{"formula": "carborundum (SiC)", "sg": "F-43m, No. 216", "case": "B substituting for Si at the C core of a 30° Shockley partial, Burgers vector 1/6⟨112⟩, line along ⟨110⟩, glide plane (111), core structure: glide set, with its core atoms paired along the line, one defect per 12.3 Å of line", "xc": "HSE06 on r2SCAN geometries", "remark": "not checked against measurements", "equilibrium charge state q at the dislocation core for E_F = E_VBM + E_g/2 [e]": -1, "stable q (bulk site, E_F − E_V = E_g/2) [e]": -1, "+1/0 charge-state transition energy at the dislocation core, referenced to the bulk valence band edge [eV]": 0.75, "0/-1 charge-state transition energy at the dislocation core, referenced to the bulk valence band edge [eV]": 0.86, "ε(0/-1) − E_VBM in the bulk [eV]": 0.39}